First-principles data

formula; space group; method; remark; formation enthalpy [eV per atom]
trigonal HfTa; P-3m1; DFT-PBE; -; 0.25
tetragonal SrYGaO4; I4mm; DFT-r2SCAN; doubtful: it includes the strain energy of another functional's geometry; -2.95